compound, case, theory, remark, result
"initially bare Au(100), after adsorbing 5.9 I per nm²", "reaction HI(g) → I(surface) + 1/2 H2(g), 1.34 nm² cell", r2SCAN+rVV10, this method missed its lab check, mean reaction energy (from zero up to this coverage) -1.40 eV
initially bare Si0.5Ge0.5(100)-p(2×2) with buckled dimers after adsorption of 4.9 H per nm², "reaction 1/2 H2(g) → H(surface), 1.23 nm² cell", rev-vdW-DF2//r2SCAN+rVV10, r2SCAN+rVV10 missed its lab check on metals; one random arrangement of the alloy, mean reaction energy (from zero up to this coverage) -0.65 eV; mean reaction energy (from 3.3 per nm² up to this coverage) -0.67 eV
"initially bare rutile GeO2(110), after replacing 1.9 O per nm² by 2 F each", "reaction O(surface) + F2(g) → 2 F(surface) + 1/2 O2(g), 1.07 nm² cell", HSE06//r2SCAN+rVV10, not checked against measurements; sensitive to the slab's thickness, mean reaction energy (from zero up to this coverage) -4.59 eV
"rearranged form of fluorinated monoclinic ZrO2(-111), with F, after adsorbing 6.0 HF per nm²", "reaction HF(g) → HF(surface, split or whole), 1.33 nm² cell", HSE06//r2SCAN+rVV10, "not checked against measurements; a rebuilt layer, which a real surface needn't reach", mean reaction energy (from 4.5 per nm² up to this coverage) -0.87 eV